DFT results

Ru(0001), with a quarter layer of O in hcp hollows (2×2), surface Ru atom (bonded to O and 9 Ru, and to 2 C and Co of the adsorbate; 1.0 Å below the adsorbate-free surface's top heavy atom; one of 3 alike) beside intact adsorbed Co(CO)3(NO), coverage 0.99 per nm²; RPBE ΔSCF on r2SCAN+rVV10 geometries (remark: its lab check passed, but had no case like this); core-level Ru 3d5/2 binding energy (from the Fermi level, calibrated to one measured line): 280.22 eV; core-level Ru 3d5/2 binding-energy shift (relative to the substrate's own line): 0.22 eV